compound  symmetry  system  functional  remark  result
Ag₂RhMg₆  P-3m1, No. 164  (0001) slab, 8.7 Å slab  PET-MAD-S 1.6 (machine-learned potential)  -  surface energy 1.04 J/m2
ScCu6O8  Fm-3m  neutral Cu interstitial, 60-atom cell  DFT-LDA  -  density of states within about 0.4 eV of the Fermi level 0.433 states/eV per atom
Cr₂Ti₂Li₂NaKSe₈  C2/m, No. 12  -  r2SCAN meta-GGA  -  density 4.489 g/cm³; mean distance to the nearest neighbour 2.656 Å; lattice constant a 13.12 Å; lattice constant b 7.562 Å; lattice constant c 8.053 Å; β of the conventional cell 122.8 °
InBi  P63mc  -  DFT (PBEsol)  -  density of states within about 0.4 eV of the Fermi level 0.110 states/eV per atom
Ta₂CaSrN₂O₄  Pm, No. 6  -  DFT (PBEsol)  -  volume 12.8 Å³/atom
Co₄RhTa  F-43m, No. 216  -  HSE06 hybrid DFT  doubtful: the cells may be in different spin or electronic states, so their differences needn't come from the stated change  density of states within about 0.4 eV of the Fermi level 0.475 states/eV per atom; spin polarisation near the Fermi level -42.93 %; largest spin moment on one atom 2.118 μB
KHBr₂  I4/mcm, No. 140  (100) slab, 14.5 Å slab  DFT (PBEsol)  -  electron affinity 2.26 eV
Ga₆P₂AsSb₃  P1, No. 1  neutral gallium-site vacancy (V_{Ga}) (site 1 of 6), 24-atom host supercell, chemical potentials taken from the elemental phases  PET-MAD-S 1.6 (machine-learned potential)  -  formation energy 3.12 eV
Pt₃Ti₂Hf₃  P6₃/mcm, No. 193  neutral hafnium-site vacancy (V_{Hf}), 32-atom host supercell, chemical potentials taken from the elemental phases  r2SCAN meta-GGA  -  formation energy 3.69 eV
Mo₂O₃  R-3c, No. 167  -  DFT (PBEsol)  -  density of states within about 0.2 eV of the Fermi level 0.154 states/eV per atom
Sn₂CaGe₂O₉  C2, No. 5  -  PBEsol+D3(BJ)  doubtful: it includes the strain energy of another functional's geometry  formation energy -1.81 eV/atom
SrZnO2  Pna21  (010) surface, 10.8 Å film  vdW-DF-cx  -  electron affinity 1.62 eV
Ti6MoFe  I4/mmm  W substituting for Mo, 1 in 4  MS0  doubtful: it includes the strain energy of another functional's geometry  substitution energy 0.41 eV
RhYMg  P-62m, No. 189  (10-10) slab, 6.3 Å slab  r2SCAN meta-GGA  -  mean distance to the nearest neighbour 2.705 Å; distance between the film's outermost nuclei 4.985 Å; shortest distance between two atoms 2.641 Å
AuTa₃  P4/mmm, No. 123  neutral tantalum on the gold site (Ta_{Au}), Ta-rich limit, 32-atom supercell  r2SCAN meta-GGA  -  formation energy -0.11 eV
In₂AsSb  I-42d, No. 122  -  PET-OMAD-S (machine-learned potential)  -  shear modulus (Hill average) 21.90 GPa; Young's modulus (Hill average) 56.81 GPa; elastic constant C11 65.22 GPa; elastic constant C12 37.67 GPa; elastic constant C13 37.25 GPa; elastic constant C33 65.09 GPa
In₃NiPd  P-3m1, No. 164  (10-10) slab, 15.4 Å slab  r2SCAN meta-GGA  -  work function 4.46 eV
Pd₄Pt₅Rh  P4/mmm, No. 123  (110) slab, 7.8 Å slab  vdW-DF-C09  doubtful: it includes the strain energy of another functional's geometry  surface energy 2.51 J/m2
Cs3Ag2I  C2/c  -  HSE06 hybrid DFT  -  density 3.417 g/cm³; mean distance to the nearest neighbour 3.904 Å; lattice constant a 9.606 Å; lattice constant b 16.62 Å; lattice constant c 9.579 Å; β of the conventional cell 109.6 °
Sc₆Mg₂N  Fm-3m, No. 225  (111) slab, 20.9 Å slab  DFT-LDA  doubtful: it includes the strain energy of another functional's geometry  surface energy 1.42 J/m2
CuSrO₆I  P312, No. 149  -  DFT (PBEsol)  -  formation energy -1.14 eV/atom
Li₂RbF₃  Immm, No. 71  (100) slab, 5.8 Å slab  HSE06 hybrid DFT  -  theoretical smallest direct gap 7.429 eV
Al₂NdLaO₂Se₄  Cm, No. 8  -  PBEsol+SOC  -  net magnetic moment 0.30 μB/atom
Al₂CuNi  Fm-3m, No. 225  (110) slab, 6.2 Å slab  vdW-DF2  doubtful: it includes the strain energy of another functional's geometry  surface energy 0.75 J/m2